Calculated properties

VTa3Se10 (Amm2) was studied in WC (remark: doubtful: the gap is so narrow that the bands may be inverted), where its average electron effective mass equals 2.64 mₑ. SrMg2F6 (P-3m1) was studied in revPBE+D3(BJ), where its average electron effective mass equals 0.51 mₑ. Within DFT (PBEsol), cubic HfPbO3 is found to have an average electron effective mass of 0.26 mₑ. Ti2ZrPb3O9 (Pm) (+2.25% biaxial (001) strain at constant perpendicular cell length) was studied in revPBE (remark: doubtful), where its average electron effective mass equals 1.10 mₑ. Within rVV10, BN (P63/mmc) ((0001)-plane biaxial strain: -1%) is found to have an average electron effective mass of 0.55 mₑ. A sheet of ordered In0.5Ga0.5Se (in-plane strain: +0.75%, biaxial) was studied in DFT (PBEsol), where its average electron effective mass equals 0.16 mₑ. ordered Mg0.25Zn0.75O (R3m) (+2% [1-100] uniaxial strain) was studied in DFT (PBEsol), where its average electron effective mass equals 0.18 mₑ. ordered Sc0.8Al0.2N (I4/mmm) was studied in rSCAN, where its average electron effective mass equals 0.25 mₑ. Within WC, HgCd3S3Se (P3m1) is found to have an average electron effective mass of 0.06 mₑ. Within DFT (PBEsol), HfMgS3 (P4mm) (remark: doubtful) is found to have an average electron effective mass of 0.35 mₑ. Within DFT-LDA, La2Si3O9 (P63/m) is found to have an average electron effective mass of 1.22 mₑ. Within DFT-LDA, SbTaO4 (Cmmm) is found to have an average electron effective mass of 0.39 mₑ. Within DFT (PBEsol), ordered Ba0.5Sr0.5PbO3 (Imm2) (applied [100]–[010] shear of +3%) is found to have an average electron effective mass of 0.48 mₑ. Cu2PbS2 (I4/mmm) was studied in r2SCAN meta-GGA (remark: doubtful), where its average electron effective mass equals 0.10 mₑ. Within PW91, SnMgS2 (P4mm) is found to have an average electron effective mass of 0.36 mₑ. A sheet of In6Se5S (in-plane strain: +2%, biaxial) was studied in MS2, where its average electron effective mass equals 0.20 mₑ.